Calculated properties

At the PET-OMat-S (machine-learned potential) level, neutral Co on the Ti site (Co_{Ti}) in TiCoGe2Si2 [R3m, No. 160] (24 atoms per supercell, pure elements as reference) shows an energy of formation of 1.35 eV.
According to DFT (PBEsol), WMo2Si6 [C222, No. 21] (remark: without LO-TO splitting) has a maximum zone-center phonon frequency (no LO-TO splitting) of 421 cm-1.
According to PET-OMat-S (machine-learned potential), the neutral Te vacancy (V_{Te}) in Cd2SeTe [P3m1, No. 156] (36 atoms per supercell, pure elements as reference) has an energy of formation of 2.13 eV.
At the PBEsol+D3(BJ) level, the (100) face of MgGaN [P4/nmm, No. 129] (7.9 Å thick layer) shows an E_vac − EF of 3.73 eV.
At the PW91 level, a neutral Ti vacancy (site 3 of 3) in ZrTi3O8 [Cm] (36-atom cell, from the pure elements) (remark: doubtful: it includes the strain energy of another functional's geometry) shows an energy of formation of 15.44 eV.
At the PBE+D3(BJ) level, the (110) face of beta-cristobalite SiO2 [I-42d, No. 122] (5.3 Å thick layer) (remark: doubtful: it includes the strain energy of another functional's geometry) shows a specific surface energy of 1.35 J/m². Experimentally, SiO2 (amorphous) has a mean surface energy of 0.26 J/m² (siloxane (Si-O-Si) surface).
According to DFT (PBE), Zr2GeSiO8 [I-4, No. 82] has a polycrystalline shear modulus in the Voigt-Reuss-Hill approximation of 87.02 GPa, an E_Hill of 229.5 GPa, a C11 of 386.7 GPa, a C12 of 178.2 GPa, a C13 of 131.3 GPa and a C33 of 282.7 GPa.
At the PET-OMat-S (machine-learned potential) level, β-CoAl shows a V/N of 11.6 Å3/atom.
According to DFT (PBEsol), beta-V2N has a DOS within ~0.4 eV of EF of 0.586 states/eV per atom.
According to DFT (PBEsol), a thin (11-20)-oriented layer of InGaN2 (around 8 Å in thickness, indices relative to the ordered structure's axes, outermost In exchanged for Bi) has a CBM depth below vacuum of 3.25 eV.
According to PET-OMAD-S (machine-learned potential), P on the S site (P_{S}) in 2H-WS2 (1 of 16 replaced) (remark: doubtful: it includes the strain energy of another functional's geometry) has an energy of substitution of 1.40 eV.
According to DFT (PBE), the (001) surface of MnP-type PtGe [Pnma] (6.1 Å film) has a DOS within ~0.2 eV of EF of 0.448 states/eV per atom.
At the DFT (PBE) level, a (111) film of LuH2 (about 14 Å thick) shows a lattice constant a of 3.547 Å and a thickness excluding van der Waals radii of 13.31 Å.
At the DFT-LDA level, Ge2SSe [P21/m, No. 11] shows a conduction-band effective mass of 0.24 m₀.
At the optB88-vdW level, a neutral native Ti interstitial (Ti_{i}) in 1T-TiS2 (27 atoms per supercell) shows a DOS within ~0.4 eV of EF of 0.453 states/eV per atom.
At the DFT (PBEsol) level, the (001) face of rock-salt MnO [Fm-3m, No. 225] (17.4 Å thick layer) (remark: not the ground state) shows a magnetization M of 2.28 μ_B/atom.